Computed values

At the rev-vdW-DF2 level, the transition state for F diffusion into Al-terminated NiAl(100) (1.5 F atoms per nm², between the lowest-energy surface and subsurface (depth ≤ 2.15 Å) sites) shows a F z-coordinate relative to the top atoms of the clean slab (positive towards vacuum) of -1.06 Å, a distance between F and the closest Al atom of 1.95 Å, a distance between F and the closest Ni atom of 2.15 Å and a Bader effective charge of F of -0.99 e.

According to rev-vdW-DF2, the transition state for diffusion of F into the N-terminated ε-TaN(10-11) surface (most weakly bound F adatom at a coverage of 4.8 atoms/nm² (4 per cell), the rest remaining adsorbed, between its most stable surface site and its most stable subsurface site within 2.15 Å of the surface) (remark: the saddle leads to a state with a displaced host atom) has a F z-coordinate relative to the top atoms of the clean slab (positive towards vacuum) of -1.21 Å, a distance between F and the closest Ta atom of 2.08 Å, a distance between F and the closest N atom of 2.41 Å, a nearest-neighbor F–F distance between this atom and the rest of the layer of 3.65 Å and a Bader effective charge of F of -0.84 e.

According to rev-vdW-DF2, fluorine interstitial in the subsurface region of Mo(100) (F: 1.3 at./nm², strongest-binding site 2.15–4.3 Å deep) has a F z-coordinate relative to the top atoms of the clean slab (positive towards vacuum) of -4.48 Å, a distance between F and the closest Mo atom of 2.04 Å and a Bader effective charge of F of -0.81 e.

According to rev-vdW-DF2, F adsorbed on Al-terminated RuAl(100) (7 F adatoms per cell (9.8 nm⁻²), the most weakly bound one in its preferred site while the rest remain adsorbed) has a F z-coordinate relative to the top atoms of the clean slab (positive towards vacuum) of 1.55 Å, a distance between F and the closest Al atom of 1.86 Å, a nearest-neighbor F–F distance between this atom and the rest of the layer of 2.86 Å and a Bader effective charge of F of -0.91 e.

According to rev-vdW-DF2, the transition state for diffusion of F into the Al-terminated Al3Ti(110) surface (the most weakly bound atom of an adsorbed layer of 5.7 F atoms/nm² (4 per cell), with the others left on the surface, between its most stable site on the surface and that up to 2.15 Å deep) has a F z-coordinate relative to the top atoms of the clean slab (positive towards vacuum) of -3.79 Å, a distance between F and the closest Al atom of 1.82 Å, a nearest-neighbor F–F distance between this atom and the rest of the layer of 6.54 Å and a Bader effective charge of F of -1.07 e.

According to rev-vdW-DF2, fluorine interstitial in the subsurface region of ZrSi$_2$(021) (Si-terminated) (axes c < a < b, the most weakly bound atom of an adsorbed layer of 4.9 F atoms/nm² (3 per cell), with the others left on the surface, most stable site 2.58 to 5.16 Å deep) has a F z-coordinate relative to the top atoms of the clean slab (positive towards vacuum) of -4.03 Å, a distance between F and the closest Si atom of 1.77 Å, a distance between F and the closest Zr atom of 2.19 Å, a nearest-neighbor F–F distance between this atom and the rest of the layer of 4.82 Å and a Bader effective charge of F of -0.94 e.

At the rev-vdW-DF2 level, interstitial F in the subsurface of Al-terminated θ-CuAl$_2$(001) (F coverage of 1.4 atoms/nm², most favorable site at most 2.15 Å beneath the surface) shows a F z-coordinate relative to the top atoms of the clean slab (positive towards vacuum) of -1.71 Å, a distance between F and the closest Al atom of 1.83 Å and a Bader effective charge of F of -1.05 e.